Calculated properties

With PBEsol on r²SCAN geometries, we obtain for W on Mo's site in amorphous Mo2C (mean over sites) (remark: not checked against measurements; a learned potential made the glass; sites were chosen for an easy hop of the host's atom) a vacancy binding energy, E<sub>b</sub>, with a neighbouring Mo vacancy (positive if attractive) of -0.02 eV, a migration energy for exchange with a neighbouring Mo vacancy of 0.93 eV and an activation energy of the vacancy hop relative to that of Mo itself (difference in barriers minus vacancy binding) of 0.15 eV.